Calculated properties

r2SCAN predicts that Cu₂MgS₂Se₂Sn (space group P222, no. 16) ((2+2) SL) has a formation energy of -0.7 eV/atom. LDA predicts that ordered YSn₀.₅Ge₀.₅ (space group Amm2, no. 38) ((1+1) SL) has a density of states within about 0.4 eV of the Fermi level of 0.543 states/eV per atom. r2SCAN gives TiMnV4Mo2 (space group Pmmn) (2 + 2 superlattice) a density of states within about 0.4 eV of the Fermi level of 1.020 states/eV per atom. PBEsol gives Al₂GaHf₂W (space group C2/m, no. 12) a formation energy of -0.4 eV/atom.